Calculated properties

Task: estimate the transition-state theory on r2SCAN+rVV10 with PBEsol's prefactor result for a single Ru adatom at an A step (with a square microfacet), with Si in every third site of its edge, of Ru(0001) (remark: this method missed its lab check on barriers; functionals disagree on its spin; the slab's magnetism may be an artefact; the added element's arrangement is assumed).
Answer: jump rate per path over the step edge to the lower terrace at 25 °C 0.27 s⁻¹, jump rate per path over the step edge to the lower terrace at 100 °C 110 s⁻¹, jump rate per path over the step edge to the lower terrace at 250 °C 100000 s⁻¹ and jump rate per path over the step edge to the lower terrace at 400 °C 4.7e+06 s⁻¹

Task: estimate the HSE result for a Ti–Mg defect pair (Ti(Al)–Mg(Al)) in wurtzite AlN (charge -1, spin 1/2, about Cs symmetry, nucleus: Al with 4 N at 1.85 to 1.90 Å, 3.18 Å from the atom with the most spin, mean of 2 alike) (remark: the isotropic part lacks core polarization).
Answer: isotropic hyperfine parameter a for ²⁷Al 11.4 MHz and ²⁷Al anisotropic hyperfine constant b (A∥ = a + 2b) 0.96 MHz

Q: What does ωB97M-V/SMD//B3LYP-D4 with no outer waters give for the aqueous conversion of [Mn(C2O4)2(H2O)2]²⁻ (distorted octahedral, sextet, ligand bound by 4 carboxyl O) to [Mn(C2O4)2(H2O)3]²⁻ (octahedral, sextet, ligand bound by 3 carboxyl O) (balanced by liquid water; ligand, in any protonation state: oxalate) (remark: not checked against measurements)?
A: The standard Gibbs energy change at 25 °C is 26.6 kJ/mol.

Task: estimate the RPBE//r2SCAN+rVV10 result for the removal of one surface atom as SiI4(g) on reconstructed clean C54-TiSi2(001) after adsorption of 7.7 I per nm² (surface unit cell of 1.57 nm²) (remark: not checked against measurements; a rebuilt layer, which a real surface needn't reach; an upper bound).
Answer: removal energy of the most easily removed site found, with surface species providing any ligands -0.54 eV

Q: What does transition-state theory on r2SCAN+rVV10 with PBEsol's prefactor give for a single Sn atom adsorbed on Hf(0001) (remark: this method missed its lab check on barriers; the slab's magnetism may be an artefact)?
A: The k_hop per path along the easiest direction (T = 25 °C) is 1e+09 s⁻¹, the k_hop per path along the easiest direction (T = 100 °C) is 4.6e+09 s⁻¹, the k_hop per path along the easiest direction (T = 250 °C) is 2.5e+10 s⁻¹ and the k_hop per path along the easiest direction (T = 400 °C) is 6.4e+10 s⁻¹.

Task: estimate the r²SCAN result for Lu-doped polar orthorhombic ZrO2 (Pca2₁) with Lu on 6.25% of cation sites and charge-compensating vacancies on 1.56% of O sites ((111) film, 0% biaxial strain, Zr30Lu2O63 SQS cell, homogeneous polarization switching via Pbcm with O crossing the cation planes) (remark: the same calculation in r2SCAN+rVV10 missed its lab check; real films switch at far lower fields).
Answer: E_c,int from the path's maximum slope, forward direction 16.7 MV/cm and intrinsic coercive field for backward switching, from the steepest slope of the energy path 15.4 MV/cm

Q: What does HSE06 ΔSCF on r2SCAN+rVV10 geometries give for a surface C atom (bonded to 3 Si, and to Si of the adsorbate; level with the adsorbate-free surface's top heavy atom) beside reacted SiH4 (split into SiH3 (on C) and H (on Si)) on unterminated 4H-SiC(11-20) surface (coverage = 0.93/nm2) (remark: its lab check passed, but had no case like this; other products may be lower)?
A: The C 1s BE (vs. E_vac of the adsorbate-free surface, one-point calibration to experiment) is 288.76 eV and the C 1s core-level shift with respect to the substrate line is 0.87 eV.

Q: What does PBEsol on r2SCAN+rVV10 geometries give for a shorted capacitor of polar (Pca21) Hf0.5Zr0.5O2 (111) between Pt(111) electrodes (6 cation planes thick, ordered alloy, fcc Pt strained to fit the film, abrupt single-domain model, polarization counted from cubic fluorite, with W in place of all the outermost cations and 1 O added for each outermost cation at its top interface, polarized toward the top interface) (remark: not checked against measurements; an electrode reconstructed; the film became distorted at an interface; an electrode reconstructed in the reference capacitor)?
A: The ΔΦ_Bn (top interface, vs. stoichiometric interface) is -0.47 eV.

Task: estimate the r2SCAN+rVV10//rev-vdW-DF2 result for the reaction SiH4* → SiH3* + H* on Mo(110) precovered with 2.7 N(CH3)2 per nm² (1.12 nm² cell) (remark: the same calculation in rev-vdW-DF2 missed its lab check on clean surfaces' barriers; the clean surface's value is doubtful).
Answer: TS energy shift, covered minus clean surface, gas-referenced -0.08 eV

Task: estimate the LAK with a full core hole on r2SCAN geometries result for an O atom (neighbours In at 2.13 Å (which has 5 O), In at 2.16 Å (6 O), In at 2.18 Å (6 O)) in amorphous indium-zinc oxide (2:1 In:Zn) (pristine, quenched model 3, 1 eV broadening, energies calibrated against the measured ZnO peak) (remark: not checked against measurements; a learned potential made the glass).
Answer: oxygen K-edge photoabsorption cross section at peak 1 of 3 0.99 Mb, O K-edge XAS peak cross-section (peak 2 of 3) 0.82 Mb and oxygen K-edge X-ray absorption cross section at peak 3 of 3 0.73 Mb

Q: What does r²SCAN give for Sn substituting for Al at the coincidence interface of Al-terminated θ-CuAl2(001) with TiN(001) (most stable site, one solute atom per 0.72 nm², matched at 1:4 surface cells, rotated by 0°, TiN strained by 0.3% and 0.3%) (remark: an idealized interface, with no sites tried inside the TiN)?
A: The shortest Sn-Cu distance from the solute is 2.56 Å, the shortest Sn-Al distance from the solute is 2.71 Å, the shortest Sn-Ti distance from the solute is 2.80 Å, the shortest Sn-N distance from the solute is 2.91 Å and the volume of the Voronoi polyhedron around the Sn solute is 18.1 Å3.

Q: What does LAK on r2SCAN geometries give for an In atom (bonded to 4 O and 1 H; to 5 O without the defect; 1.84 Å from the defect) at an O vacancy holding one H (charge +1; as H on metal; the missing O was bonded to 2 In and 1 Ga; nearest metals In at 1.9 Å, Ga at 2.0 Å, In at 2.5 Å, In at 3.4 Å and In at 3.4 Å) in amorphous indium-gallium oxide (2:1 In:Ga) (remark: such values missed their lab check, which had only other elements; a learned potential made the glass)?
A: The ¹¹⁵In nuclear quadrupole coupling constant (C_Q) is -281 MHz.

Q: What does GGA-PBEsol give for Mo randomly substituted for W in W (Im-3m) (concentration of 6.0 per 100 host sites)?
A: The shortest Mo–Mo distance is 2.72 Å, the d_min(Mo–W) is 2.71 Å and the shortest W–W distance is 2.71 Å.

Task: estimate the GGA-PBEsol result for the band of the torsion of CH3 bonded to N (mixed with the skeletal bend at Hf bonded to C and three N; Hf-N stretch of N bonded to two C and Hf; the lower in wavenumber of 2 such; one mode per cell) at the reacting site after the step C-H* + Hf(NMe2)4 → C-Hf(NMe2)3* + HNMe2 on H-terminated diamond(111) (one H per surface C atom) (0.9 nm² supercell) (remark: not checked against measurements; the product may have lower forms; less sure, as it couples to atoms that were held; rough, from few k-points).
Answer: infrared intensity per cell, sum of the two in-plane polarizations 0.0 km/mol

Task: estimate the HSE06 ΔSCF on r2SCAN+rVV10 geometries result for an O atom (bonded to H and O; accepting an H bond from O, donating an H bond to O) of intact adsorbed H2O2 on hydroxylated monoclinic HfO2(001) surface (7.6 bridging OH/nm²) (coverage = 0.95/nm2) (remark: its lab check passed, but had no case like this; less sure, as electrons probably drifted into a level that the hole pulls down).
Answer: O 1s BE (vs. E_vac of the adsorbate-free surface, one-point calibration to experiment) 538.75 eV and O 1s core-level shift with respect to the substrate line 3.44 eV

Q: What does PBE0-D3(BJ) on r2SCAN+rVV10 geometries give for the reaction Al-O + H2 → Al-H + H-O of one molecule with one Al-O bond in vitreous HfAl2O5 (bond selected as typical, Al–O distance 1.82 Å, first shell of 5 O for the attacked Al and 3 Al for the leaving O, Al–O–Al angles involving the bond 98°, 132°) (remark: a learned potential made the glass)?
A: The calculated electronic gap of the cell at k = 0 before the gas molecule enters is 6.57 eV and the calculated supercell band gap at Γ with the unreacted molecule nearby is 6.59 eV.

Task: estimate the HSE06 ΔSCF on r2SCAN geometries result for a Pt dopant on a Mg site (Pt(Mg)) in periclase (MgO) (charge -2, atom: O with 4 Mg at 1.90 to 2.13 Å and 1 Pt at 2.03 Å, 2.0 Å from the defect) (remark: such values missed their lab check).
Answer: O 1s XPS chemical shift relative to the defect-free host -1.31 eV

Q: What does PBEsol on HSE06 geometries give for a vacancy–Se defect pair (Va(P)–Se(P)) in zincblende InP (F-43m) (charge +1, spin 1/2, about C1 symmetry, nucleus: Se with 4 In at 2.67 to 3.10 Å, part of the defect, 6.17 Å from the atom with the most spin) (remark: this charge is never the stable one; the isotropic part lacks core polarization; in a test radical the isotropic part was over 25% off the all-electron value)?
A: The selenium-77 isotropic hfcc is 152 MHz and the uniaxial hyperfine parameter (A∥ − A_iso)/2 of selenium-77 is 4.75 MHz.

Task: estimate the HSE06 on r2SCAN geometries result for a hydroxyl's H at interstitial H (charge -1; with two electrons trapped on metals) in low-density non-crystalline InGaZnO4 (mass density 5.24 g/cm³) (remark: such values missed their lab check, which had only other elements; a learned potential made the glass; some sites may ionize in a larger cell; some sites aren't minima in HSE06; most sites include a lasting rearrangement of the glass; most sites are probably less stable than at charge +1).
Answer: mean magnitude of the ²H quadrupolar coupling constant C_Q over 34 sites 0.267 MHz, magnitude of the ²H NQCC C_Q, lowest of 34 sites 0.168 MHz, ²H nuclear quadrupole coupling constant C_Q (absolute value, maximum over 34 sites) 0.319 MHz and ²H C_Q magnitude std. dev. (1σ, 34 sites) 0.042 MHz

Task: estimate the GGA-PBEsol result for titanium cluster (n = 4) on a bare RuAl(110) substrate (lowest-energy structure lying parallel to the surface).
Answer: minimum intra-cluster Ti-Ti bond length 3.04 Å, distance to the nearest surface Ru atom 2.14 Å, cluster charge by Bader (QTAIM) partitioning 2.79 e, cluster net spin magnetic moment from Hirshfeld analysis 0.0 Bohr magnetons and E_adh, frozen free-cluster reference (positive = bound) 19.37 eV

Q: What does HSE06-D3(BJ)//r2SCAN+rVV10 give for the etch step (*O)3Si(OH) + HF(g) + NH3(g) → (*O)2SiF(OH) + *OH + NH3(g) (HF breaking the Si-O back bond, with NH3 as the proton's relay) on noncrystalline SiO2 with a mixed termination of Me3SiO (2.1 per nm²) and OH (2.1 per nm²) (Si site with initial Si-O bond lengths of 1.60, 1.61, 1.62 and 1.65 Å, cleavage of the 1.61 Å bond, 1.45 nm² surface cell) (remark: one patch of a glass that a learned potential made; one site of one small amorphous model)?
A: The calculated pre-reaction bandgap of the thin slab with surface states is 6.50 eV, the slab HOMO energy vs. vacuum before the reaction step is -7.68 eV, the energy of the lowest unoccupied state of the initial slab, referenced to vacuum is -1.18 eV, the calculated gap between the highest occupied and lowest unoccupied levels of the thin slab, surface states included, after the step and loss of any gaseous product is 6.53 eV, the E_HOMO of the reacted slab (E_vac = 0, any gas product removed) is -7.60 eV and the lowest unoccupied eigenvalue of the reacted slab, referenced to the vacuum level, with no gas-phase products present is -1.07 eV.

Q: What does r2SCAN on r2SCAN+rVV10 geometries give for the reaction Te-O + H2O → Te-OH + H-O of one molecule with one Te-O bond in vitreous TeO2 (attack on the Te of an TeO4 unit at one 2.11 Å bond chosen for a low saddle point, leaving O shared by 2 Te with a bridging angle of 125°) (remark: barely checked against measurements; a learned potential made the glass; other bonds change too; probably about 0.2 eV too low, to judge by coupled cluster on molecules)?
A: The TS energy (relative to the isolated molecule and bare glass) is 0.31 eV and the activation energy E_a from the lowest-energy pre-reaction state at the bond is 0.60 eV.

Task: estimate the HSE06 ΔSCF on r2SCAN geometries result for a H–O defect pair (H(i)–O(As)) in zincblende AlAs (charge 0, atom: O with 3 Al at 1.87 to 1.96 Å, part of the defect) (remark: such values missed their lab check; one k-point can split like atoms by about 0.3 eV).
Answer: ΔE_B(O 1s) relative to O_As (q = +1) -0.62 eV

Q: What does HSE06-D3(BJ)//r2SCAN+rVV10 with a ωB97M-V cluster correction give for the reaction GeH2(g) + Cl* → GeH2Cl* (insertion in a surface bond) at a surface Si atom on Cl-covered Si(111) (1.15 nm² cell) (remark: not checked against measurements)?
A: The reactant adsorption energy (negative if bound) is -0.29 eV and the reaction energy ΔE (separated reactants → product) is -1.58 eV.